Calculated properties

We ran r2SCAN+rVV10 on Ba2BeP2 (barium beryllium phosphide) [Ibam, no. 72] (evaluated at temperature T = 600 K) and found that its κ_L,a is 1.4 W/mK, its lattice thermal conductivity κ_l in the b direction is 1.1 W/mK and its lattice thermal conductivity κ_l in the c direction is 2.1 W/mK.

When CuPtF6 (copper platinum fluoride) [P-1, no. 2] (evaluated at temperature T = 600 K) is calculated with r²SCAN, the κ_L,a is 1.7 W/mK, the lattice thermal conductivity κ_l in the b direction is 1.7 W/mK and the lattice thermal conductivity κ_l in the c direction is 1.9 W/mK.